Calculated properties

Cu at the (114)[11̄0] Σ9 STGB of bcc Mo (substituting for Mo, 4.75 solute atoms per nm²) was studied in PBEsol + Landauer transport (remark: the same calculation in r2SCAN missed its lab check on pure metals' clean boundaries; may not be converged), where its specific resistance added to the clean boundary's equals 0.15 fΩ m², its specific resistance equals 0.989 fΩ m², its mean electron reflection probability equals 55.6 % and its Landauer conductance per area equals 0.5625 ×10¹⁵ S/m².
The reaction O-H* + HfCl4 → O-HfCl3* + HCl at a full inhibitor layer of butanethiol (bound by BuSH + OH* → C4H9S* + H2O; 2.7 per nm²) on a-TiO₂ with an OH site density of 4.1 sites/nm² (1.46 nm² cell, gas at 10 Pa) was studied in transition-state theory on HSE06-D3(BJ)//r2SCAN+rVV10 (remark: not checked against measurements; an unconfirmed saddle; one patch of a glass that a learned potential made; with estimated vibrations), where its Arrhenius activation energy of the reaction from the adsorbed state (250 °C) equals 1.03 eV, its log10 of the rate constant of the reaction from the adsorbed state in s⁻¹ (250 °C) equals 3.2, its log10 of the reverse rate constant in s⁻¹ (250 °C) equals 12.2 and its log10 of the reaction probability per collision (250 °C) equals 0.0.
Within DFT (r2SCAN), an O atom (bonded to 2 In and 1 Zn; 3.83 Å from the defect) at interstitial H (charge -1; as a hydroxyl; nearest metals Zn at 2.4 Å, Zn at 2.4 Å, Ga at 2.7 Å, In at 3.0 Å and Zn at 3.4 Å) in low-density non-crystalline InGaZnO₄ (mass density 5.24 g/cm³) (remark: not checked against measurements; a learned potential made the glass; metals trap two of the electrons, and in HSE06 such forms are almost never as stable as charge +1; includes a lasting rearrangement of the glass; without the cell's charged background, about 0.2 eV higher per unit of positive charge; with the core hole its sign may differ) is found to have an initial-state O 1s binding-energy shift (relative to its element's mean in the defect-free film) of -0.16 eV and an initial-state O 1s binding-energy shift (relative to the same atom without the defect) of 0.09 eV.
Me-amd* + BH* formation from BHN(C(CH₃)(NCH₃))(CH₃)* on a (101̄5)-oriented Ru surface (Me-amd: N,N'-dimethylacetamidinate) was studied in harmonic transition-state theory on r2SCAN+rVV10//rev-vdW-DF2 (remark: the same calculation in rev-vdW-DF2 missed its lab check on barriers; the barrier may be far too high, as the path may not begin at the reactant's lowest pose), where its log10 of the backward rate constant in s⁻¹ (300 °C, per site at unit coverages) equals 3.6.
The etch step (*O)3HfF + HCl(g) → (*O)2HfClF···*OH (HCl adding across the Hf-O back bond; Hf in place of the reacting Si atom) on hydroxylated α-cristobalite SiO₂(101) (4.9 OH/nm², single silanols) (1.63 nm² cell) was studied in transition-state theory on r2SCAN+rVV10 (remark: this method missed its lab check on barriers), where its log10 of the rate of crossing the barrier in s⁻¹ (from the gas at 1 Torr, per free site, 600 °C) equals 4.0.
Within r2SCAN+rVV10//rev-vdW-DF2, the elementary step SiI₂CH₂CHCH₂* → SiICH₂CHCH₂* + I* on the Si-terminated (011) surface of MnP-type RhSi (axes b < a < c) (remark: not checked against measurements) is found to have a reaction energy (each species adsorbed separately) of -0.37 eV.
Within r2SCAN+rVV10, one Na atom adsorbed on 2% biaxially tensile-strained free-standing monolayer h-BN with a single B vacancy (remark: this method missed its lab check) is found to have a binding energy (at its deepest site, against the free atom, positive if bound) of 4.07 eV, an energy relative to the free atom (at the transition state for passing through) of -1.18 eV, an energy relative to bulk Na (at its deepest site) of -2.94 eV, an energy relative to bulk Na (at the transition state for passing through) of -0.05 eV, an energy relative to an adatom on the pristine sheet (at its deepest site) of -3.93 eV and an energy relative to an adatom on the pristine sheet (at the transition state for passing through) of -1.04 eV.
Within transition-state theory on HSE06-D3(BJ)//r2SCAN+rVV10 with a CCSD(T) cluster correction, the reaction SnCl2(g) + H* → SnHCl2* (insertion in a surface bond) at a surface Ge atom next to Si on H-passivated Si(001)-2×1 (2.36 nm² cell) (remark: not checked against measurements) is found to have a log10 of the rate constant of crossing the barrier in s⁻¹ (from the adsorbed state, 800 °C) of 5.6 and a log10 of the rate constant of crossing the barrier in s⁻¹ (from the adsorbed state, 1000 °C) of 6.7.
Within harmonic transition-state theory on rev-vdW-DF2, the reaction acac* → CH3C(CH)O* + CH3CO* on Cu(111) (acac: acetylacetonate) (remark: this method missed its lab check on barriers) is found to have a log10 of the forward rate constant in s⁻¹ (200 °C) of -0.9, a log10 of the forward rate constant in s⁻¹ (300 °C) of 1.4, a log10 of the forward rate constant in s⁻¹ (400 °C) of 3.0 and a log10 of the backward rate constant in s⁻¹ (300 °C, per site at unit coverages) of 9.6.
the aqueous cleavage of the Si-N bond of SiCl(OH)2-NHSiH3 (a cluster model of nitride with leftover Cl) by OH⁻ (3 further explicit waters, etchant at 1 mol/L, associative path) was studied in LC-ωPBE-D3(BJ)/SMD//B3LYP-D4 (remark: this method missed its lab check; a lower path may exist; ωB97M-V's Si-N barriers are far below those from measured etch rates), where its Gibbs energy barrier at 25 °C (largest rise from the reactants or any minimum reached first) equals 68.2 kJ/mol and its log10 of the Eyring rate per bond in s⁻¹ (25 °C, 1 mol/L of etchant) equals 0.8.
Within rev-vdW-DF2, MoF₅ adsorbed on the Si-terminated (112) surface of tetragonal MoSi₂ precovered with Si at 16.9 nm⁻² (1.24 nm² cell) (remark: this method missed its lab check on clean surfaces; the surface itself rearranges; the layer rearranges into a lower form than its reference; an adsorbed state may be short-lived; a ligand has nearly left the adsorbed molecule; the layer has a lower arrangement that the search missed) is found to have an adsorption energy (negative if bound) of -1.90 eV and a change in adsorption energy from the clean surface (positive if weaker) of 0.85 eV.
Within HSE06 ΔSCF on r2SCAN geometries, C at the O position in monoclinic hafnia (space group P2₁/c) (charge -2, on the O site with 4 Hf at 2.14 to 2.25 Å, atom: C with 4 Hf at 2.10 to 2.15 Å and 2 O at 2.63 to 2.68 Å, part of the defect) (remark: such values missed their lab check) is found to have a core-level C 1s binding-energy shift (relative to interstitial C at charge +4) of -12.58 eV.
the gas-phase reaction Zr(NMe2)3(OMe) → ZrH(NMe2)3 + HCHO was studied in ωB97M(2)//PBE0-D3(BJ) (remark: not checked against measurements), where its reaction enthalpy at 298 K equals 250.3 kJ/mol.
Within harmonic transition-state theory on RPBE//rev-vdW-DF2, the surface reaction CH₃C(C)CH_ads → CH₃CC_ads + CH_ads on Al₃Ti(110), Al termination is found to have a log10 of the forward rate constant in s⁻¹ (200 °C) of -3.7, a log10 of the forward rate constant in s⁻¹ (300 °C) of -0.8, a log10 of the forward rate constant in s⁻¹ (400 °C) of 1.2 and a log10 of the backward rate constant in s⁻¹ (300 °C, per site at unit coverages) of 6.6.
Within RPBE//r2SCAN+rVV10, the etch step CH3F(g) → CH3 (on 1 Pd) + F (on 3 Pd) (CH3F breaking its C-F bond) on bare Pd(111) (1.05 nm² cell) (remark: not checked against measurements; its electronic state is in doubt) is found to have an adsorption energy before reaction (negative if bound) of 0.22 eV and a reaction energy (from the separated reactants to the product) of 0.71 eV.
the oxidation of the Si–H bond in the SiGe cluster model Si(GeH₃)₂(OH)–H by H₂O₂ in aqueous solution (3 further explicit waters, etchant at 1 mol/L, multistep oxidation) was studied in r2SCAN-D4/SMD//B3LYP-D4 (remark: this method missed its lab check; in ωB97M-V/SMD it lies below a neighboring minimum, so is no barrier from that side), where its Gibbs energy of the first transition state relative to the separated reactants (Si-O forms and H transfer, 25 °C) equals 65.6 kJ/mol.